Relaxed structures from a DFT study of the aqueous cleavage of the Mo-O bond of MoO2(OH)-OMoO2OH (a cluster model of MoO3) by HF2⁻; 4 further explicit waters

They can include metastable forms and fragments. Learned potentials proposed many of the starting structures.

The reactants' complex (2 F, 11 H, 2 Mo and 11 O atoms, charge -1, singlet), relaxed in B3LYP-D4 in a continuum of water:
26
pbc="F F F"
O 3.128 1.815 -2.406
Mo 1.965 1.142 -1.328
O 2.787 0.435 0.023
O 1.056 -0.106 -2.163
O 0.801 2.529 -0.722
Mo -0.709 2.896 0.301
O -2.111 2.546 -0.619
O -0.723 4.552 0.71
O -0.702 1.916 1.851
F 0.229 -1.566 3.175
F -1.508 -0.416 2.116
O 2.019 -1.972 1.141
O -1.806 0.179 -2.191
O 0.489 -2.32 -0.865
O -1.859 -1.697 -0.206
H 2.355 -1.084 0.874
H -1.069 0.958 1.934
H -0.546 -1.065 2.725
H 1.444 -1.814 1.921
H 1.098 -2.246 -0.029
H -1.978 1.025 -1.733
H -0.832 0.146 -2.279
H 0.733 -1.521 -1.431
H -0.495 -2.123 -0.55
H -1.787 -1.209 0.65
H -1.979 -0.997 -0.899

The products' complex (2 F, 11 H, 2 Mo and 11 O atoms, charge -1, singlet), relaxed in B3LYP-D4 in a continuum of water:
26
pbc="F F F"
O -1.863 1.926 -0.088
Mo -2.543 0.344 -0.326
O -4.203 0.501 -0.798
O -2.458 -0.569 1.158
O -1.582 -0.611 -1.673
Mo 1.778 1.069 -2.082
O 3.045 1.641 -3.047
O 0.43 0.775 -3.079
O 1.872 0.773 -0.025
F 1.222 2.763 -1.396
F 2.385 -0.737 -1.945
O 1.49 -1.517 1.045
O -0.114 -2.777 -0.772
O 0.328 2.059 1.586
O -0.305 -0.357 2.805
H 0.887 -1.221 1.766
H 1.778 -0.185 0.35
H -0.948 -0.113 -2.236
H 0.911 -2.025 0.421
H 0.133 1.305 2.188
H 1.302 1.365 0.587
H -0.728 -3.418 -0.384
H -0.684 -2.042 -1.1
H -0.481 2.122 1.026
H -1.146 -0.476 2.297
H -0.507 -0.594 3.723

An intermediate (2 F, 11 H, 2 Mo and 11 O atoms, charge -1, singlet), relaxed in B3LYP-D4 in a continuum of water:
26
pbc="F F F"
O 2.785 2.12 -1.972
Mo 1.395 1.436 -1.207
O 0.333 2.728 -0.672
O 0.543 0.42 -2.358
O 1.918 0.431 0.257
Mo 1.954 -0.752 1.785
O 3.303 -0.084 2.585
O 2.583 -2.126 0.989
O -0.082 -1.48 0.908
F 0.602 0.65 2.582
F 1.245 -1.737 3.296
O -1.065 2.039 1.393
O -2.197 0.278 -2.206
O -2.374 0.078 0.445
O 0.286 -2.25 -1.658
H -3.274 -0.122 0.744
H 0.035 -1.82 -0.019
H -1.216 0.324 -2.317
H -0.568 2.398 0.581
H -0.362 1.511 1.924
H -0.876 -0.903 0.871
H -2.465 -0.525 -2.678
H -2.395 0.122 -0.554
H -1.693 1.311 1.024
H 1.139 -2.704 -1.736
H 0.445 -1.345 -2.008

An intermediate (2 F, 11 H, 2 Mo and 11 O atoms, charge -1, singlet), relaxed in B3LYP-D4 in a continuum of water:
26
pbc="F F F"
O -0.373 0.576 -2.348
Mo -0.555 1.634 -1.009
O 1.22 1.887 -0.49
O -1.254 3.055 -1.66
O -1.732 0.695 0.079
Mo -2.013 -0.575 1.516
O -1.842 -2 0.569
O -3.695 -0.388 1.687
O 0.365 -0.604 1.552
F -1.456 1.019 2.682
F -1.687 -1.486 3.194
O -0.572 -2.201 -1.912
O 1.654 -1.963 -0.413
O 2.997 0.194 -1.365
O -0.703 3.012 1.132
H -0.558 -1.258 -2.176
H 0.833 -1.129 0.852
H 2.084 -2.805 -0.201
H -1.137 -2.212 -1.11
H 2.584 -0.661 -1.082
H 0.764 0.28 1.521
H 0.899 -2.176 -1.025
H 1.924 1.257 -0.866
H 3.024 0.159 -2.333
H 0.172 3.344 1.386
H -0.943 2.346 1.822

An intermediate (2 F, 11 H, 2 Mo and 11 O atoms, charge -1, singlet), relaxed in B3LYP-D4 in a continuum of water:
26
pbc="F F F"
O -2.509 -1.893 1.038
Mo -1.734 -1.699 -0.502
O -2.753 -2.286 -1.767
O -0.239 -2.596 -0.501
O -1.375 0.184 -0.768
Mo -0.307 1.293 -2.486
O 0.679 2.246 -3.485
O -1.426 0.585 -3.548
O 0.886 1.945 -0.642
F -1.405 2.688 -1.772
F 0.878 -0.193 -2.301
O 1.562 -1.645 1.341
O 2.922 0.423 0.156
O -0.576 -0.684 2.863
O -0.906 1.557 1.419
H 2.107 -2.357 1.708
H 0.349 1.981 0.182
H -1.324 0.712 0.089
H 0.98 -2.074 0.667
H 0.236 -1.037 2.431
H 1.675 1.374 -0.406
H 3.449 0.064 -0.574
H 2.483 -0.363 0.568
H -1.299 -1.176 2.424
H -0.776 0.806 2.064
H -1.578 2.144 1.799

An intermediate (2 F, 11 H, 2 Mo and 11 O atoms, charge -1, singlet), relaxed in B3LYP-D4 in a continuum of water:
26
pbc="F F F"
O 0.432 -1.107 -3.647
Mo 0.238 -0.12 -2.248
O 1.847 0.339 -1.635
O -0.654 1.305 -2.676
O -0.683 -1.07 -0.952
Mo -1.456 -1.733 0.677
O -3.092 -1.739 0.203
O -0.962 -3.359 0.553
O 0.63 -1.26 1.513
F 2.336 2.214 -0.202
F -1.758 -1.712 2.582
O 2.744 -1.806 -0.073
O 0.755 1.438 1.886
O -2.735 1.878 -0.94
O -1.701 0.512 1.119
H 2.567 -1.085 -0.718
H 0.784 -0.31 1.733
H 1.351 1.826 1.21
H 2.651 -2.624 -0.585
H 2.135 1.432 -0.824
H 1.39 -1.525 0.927
H 0.96 1.881 2.723
H -2.791 2.832 -0.774
H -2.025 1.775 -1.614
H -0.879 0.979 1.397
H -2.085 1.038 0.364

The products' complex (2 F, 11 H, 2 Mo and 11 O atoms, charge -1, singlet), relaxed in B3LYP-D4 in a continuum of water:
26
pbc="F F F"
O -3.405 -1.243 0.594
Mo -2.33 -0.437 -0.72
O -1.942 1.204 -0.265
O -3.203 -0.433 -2.21
O -0.822 -1.323 -0.899
Mo 1.806 1.921 -2.125
O 1.845 3.614 -2.232
O 2.685 1.393 -3.482
O 0.648 1.869 -0.236
F 0.035 1.669 -2.803
F 3.18 1.688 -0.814
O 0.307 -1.837 1.564
O 1.551 -0.369 -1.696
O 1.605 0.554 1.851
O -2.118 -1.732 2.868
H 0.833 -2.651 1.575
H 1.025 1.383 0.556
H 1.797 -0.921 -2.454
H -0.036 -1.747 0.642
H 1.315 0.95 2.686
H -0.322 1.65 -0.269
H -2.977 -1.411 1.49
H 0.663 -0.703 -1.396
H 1.17 -0.334 1.818
H -1.201 -1.793 2.503
H -2.107 -0.961 3.455

The reactants' complex (2 F, 11 H, 2 Mo and 11 O atoms, charge -1, singlet), relaxed in B3LYP-D4 in a continuum of water:
26
pbc="F F F"
O 3.679 1.263 0.707
Mo 2.262 0.731 -0.122
O 2.338 -1.04 -0.362
O 2.147 1.522 -1.657
O 0.754 1.152 0.87
Mo -1.069 1.825 0.9
O -1.445 1.57 2.543
O -0.725 3.489 0.767
O -2.876 1.746 0.234
F 1.305 -2.192 -2.2
F 1.448 -1.248 3.806
O 0.715 -2.102 1.644
O -1.12 -0.998 -1.98
O -0.785 1.634 -1.431
O -1.361 -0.58 0.661
H 1.39 -1.853 0.972
H -2.988 1.966 -0.706
H 1.147 -1.591 2.907
H 1.764 -1.702 -1.421
H -0.082 -1.59 1.363
H -1.345 -0.842 -0.297
H -1.81 -1.385 -2.54
H -0.942 0.712 -1.756
H 0.126 1.842 -1.715
H -2.238 -0.84 0.987
H -0.289 -1.489 -2.173

The reactants' complex (2 F, 11 H, 2 Mo and 11 O atoms, charge -1, singlet), relaxed in B3LYP-D4 in a continuum of water:
26
pbc="F F F"
O 2.62 1.37 -1.919
Mo 1.64 0.091 -1.358
O 3.008 -1.273 -1.338
O 0.693 -0.385 -2.715
O 0.28 1.034 -0.423
Mo -1.47 1.725 -0.148
O -1.309 2.38 1.422
O -1.41 3.067 -1.205
O -3.386 1.418 -0.073
F -0.224 -0.653 3.157
F 1.729 -1.506 2.284
O -1.598 -0.459 0.891
O 2.651 0.452 0.781
O 0.642 -1.672 -0.151
O -1.869 0.303 -1.991
H 2.723 -2.17 -1.099
H -3.836 1.252 -0.916
H 0.694 -1.052 2.781
H -1.18 -0.492 1.788
H -2.513 -0.762 1.002
H 2.387 -0.256 1.424
H 2.324 1.279 1.17
H -0.273 -1.394 0.08
H 1.08 -1.781 0.727
H -2.369 -0.498 -1.765
H -1.034 -0.018 -2.403
